First-principles data

| Crystal | Space group | System | Theory | Remark | Isotropic ¹⁴N hyperfine coupling a [MHz] | Axial ¹⁴N hyperfine coupling b (A∥ = a + 2b) [MHz] | Quadrupole coupling eQVzz/h of ¹⁴N [MHz] | Net spin on the atom (in its Voronoi cell) [electrons] |
|---|---|---|---|---|---|---|---|---|
| beta-trisilicon tetranitride | P63/m, #176 | Sb_N center, charge +1, spin 1/2, on the N site with 3 Si at a mean 1.74 Å, about Cs symmetry, nucleus: N with 3 Si at 1.72 to 1.76 Å, 2.87 Å from the atom with the most spin, mean of 2 alike | PBEsol on HSE06 geometries | this charge is never the stable one | 11.1 | 2.79 | -2.26 | 0.056 |